Simulation summary

With transition-state theory on optB88-vdW//r2SCAN+rVV10 (no better than guessing on published processes), we obtain for the initial uptake of (2,4-dimethylpentadienyl)(ethylcyclopentadienyl)ruthenium after the inhibitor bis(dimethylamino)dimethylsilane (100 Pa; a layer with a one-molecule gap in each cell wherever it stays) on bare TiN(100) versus amorphous Si3N4 with 4.3 NH2 and 4.3 NH per nm² (precursor at 10 Pa) (remark: r2SCAN+rVV10 missed its lab check on sticking probabilities; first steps on ideal surfaces, not a film's selectivity; one patch of a glass that a learned potential made; the slab has a lower form; this approach missed its lab check on selectivity; uptake on Si3N4 may be too low; uptake on TiN(100) is rough) a decimal log of the ratio of uptake rates on TiN(100) and on Si₃N₄ at 250 °C of -4.9.